Computed values

Within LDA, CoNi2Al3 (P21/m) is found to have a density of states within about 0.4 eV of the Fermi energy of 0.540 states/eV per atom.

Ga3 In2 Sb5 (R3m) was studied in r²SCAN (remark: doubtful), where its density of states within about 0.4 eV of the Fermi energy equals 0.024 states/eV per atom.

H1 Na2 (P-3m1) was studied in rSCAN, where its density of states within about 0.4 eV of the Fermi energy equals 0.176 states/eV per atom.

Ge-site Si (SiGe) (site 2 of 4) in Ge6 Ti9 W1 (Amm2) (1 of 12 replaced) was studied in GGA-PBE, where its density of states within about 0.4 eV of the Fermi energy equals 0.798 states/eV per atom.

Ir-site Cu (CuIr) in cubic Laves phase LaIr<sub>2</sub> (6.25% Cu-doped) was studied in GGA-PBE (remark: doubtful: the average over energy may be far from the value at the Fermi level itself, and can even change the other way), where its density of states within about 0.4 eV of the Fermi energy equals 0.689 states/eV per atom.

Within GGA-PBE, Ag1 Au2 Li1 (F222) is found to have a density of states within about 0.4 eV of the Fermi energy of 0.266 states/eV per atom and an energy of mixing ΔE<sub>mix</sub> (reference states: LiAg<sub>3</sub> and LiAu<sub>3</sub>, both in space group I4/mmm) of -30.81 meV per atom.

A neutral interstitial H atom (H<sub>i</sub>) in MAX-phase Ti<sub>2</sub>AlN (periodic cell with 32 atoms) was studied in GGA-PBE, where its density of states within about 0.4 eV of the Fermi energy equals 0.438 states/eV per atom.

Al1 O3 Ti1 (R-3) was studied in GGA-PBE, where its density of states within about 0.4 eV of the Fermi energy equals 0.335 states/eV per atom, its spin polarization ratio near the Fermi energy equals 83.37 % and its largest single-site spin moment (m<sub>max</sub>) equals 0.651 μ_B.

Within r²SCAN, a neutral Nb vacancy (VNb) (next to 4 As and 2 P) in As1 Nb3 P3 Ta1 (Pmm2) (periodic cell with 32 atoms) is found to have a density of states within about 0.4 eV of the Fermi energy of 0.388 states/eV per atom.

Within revPBE, Al-site Zn (ZnAl) in D019 YAl<sub>3</sub> (P6<sub>3</sub>/mmc) (1 of 18 replaced) is found to have a density of states within about 0.4 eV of the Fermi energy of 0.359 states/eV per atom.

Within r²SCAN, Hf-site Sc (ScHf) (site 1 of 2) in C5 Hf3 Nb2 (R-3m) (11.1% Sc-doped) is found to have a density of states within about 0.4 eV of the Fermi energy of 0.262 states/eV per atom.

Within GGA-PBEsol, Ag1 Al3 Cu2 (P2/m) is found to have a density of states within about 0.4 eV of the Fermi energy of 0.318 states/eV per atom.